Calculated properties

Nb (space group Im-3m, #229), Ta_Nb-O_i pair, 108-site supercell, pair separation 3.69 Å, 2 common host neighbors, O coordinated by 6 Nb; r2SCAN; shortest oxygen-niobium distance 2.05 Å